Computed values

- 1T-HfTe2 [P-3m1], Nb substituting for Hf (NbHf), site fraction 1/9: r²SCAN+D3(BJ) lattice parameter a 3.933 angstrom, length of lattice vector c 6.765 angstrom, mean dopant–neighbour distance over the 6 closest atoms 2.836 angstrom, relative variation of the volume per atom -2.018 %
- ErMn2Si2 [I4/mmm], (100) surface, 3.8 Å film: DFT (PBEsol) mean nearest-neighbour (NN) spacing 2.457 angstrom, vertical distance between the film's topmost and bottommost nuclei 2.378 angstrom, separation of the closest pair of atoms 2.341 angstrom